Computed values

La2Ti2O7 [C2/m]; HSE06+BSE (remark: doubtful); binding energy of the lowest direct exciton: 1.154 eV; energy of the lowest bright exciton: 4.742 eV; refractive index at 589 nm with excitons: 2.064
Mg2AgAu3Zn10 [Cm]; N12; density of states within about 0.4 eV of the Fermi level: 0.274 states/eV per atom
Zr2PtPdGa2 [P-6m2]; DFT-r2SCAN; formation energy: -0.9 eV per atom
A15 V3Au, uniaxially strained by +1% along [001]; MS-PBEl; density of states within about 0.2 eV of the Fermi level: 1.580 states/eV per atom; energy relative to the unstrained cell: 1.216 meV/atom; uniaxial stress, positive in tension: 2.607 GPa